C11b MoGe₂, Re(Ge) defect, substitution level 1/18
functional: GGA-PBEsol
ΔE_sub: 3.00 eV

IrIn₃ [#63], Hg(In) defect (3-fold site), substitution level 1/18
functional: r²SCAN+SOC
remark: doubtful: it includes the strain energy of another functional's geometry
ΔE_sub: 0.52 eV

NbPtSi [#62], Ag(Pt) defect, substitution level 1/8
functional: TM
remark: doubtful: it includes the strain energy of another functional's geometry
ΔE_sub: 2.08 eV

Ca₃AuAl₃Ge₂ [#157], Pb(Al) defect, substitution level 1/9
functional: mBEEF
remark: doubtful: it includes the strain energy of another functional's geometry
ΔE_sub: 0.64 eV

Mn₃Si [#225], Pt(Si) defect, substitution level 1/8
functional: SevenNet-0 (machine-learned potential)
ΔE_sub: 1.51 eV

Ba2Ag3Sn5 [C222], La substituting for Ba, 1 in 6
functional: WC
remark: doubtful: it includes the strain energy of another functional's geometry
ΔE_sub: 0.73 eV

PdSe2 [Pa-3], Pb substituting for Pd, 1 in 8
functional: HSE
remark: doubtful: it includes the strain energy of another functional's geometry
ΔE_sub: 0.62 eV

Sc₃HfC₂Sb₂ [#156], Lu(Sc) defect (site 2 of 3), substitution level 1/12
functional: MS-B86bl
remark: doubtful: it includes the strain energy of another functional's geometry
ΔE_sub: 0.22 eV

CuPt-ordered InP₀.₅As₀.₅, Zn(In) defect (next to 3 As and 1 P), substitution level 1/14
functional: r²SCAN
ΔE_sub: 0.73 eV

AuIn₃SnSb [#25], Ge(Sn) defect, substitution level 1/4
functional: OFR2
remark: doubtful: it includes the strain energy of another functional's geometry
ΔE_sub: 0.15 eV

Hf2CuAs4 [P-4m2], Ni substituting for Cu, 1 in 4
functional: r²SCAN
ΔE_sub: -0.41 eV

SrCuTaS₄ [#11], Mg(Cu) defect, substitution level 1/4
functional: BLYP
remark: doubtful: it includes the strain energy of another functional's geometry
ΔE_sub: -0.70 eV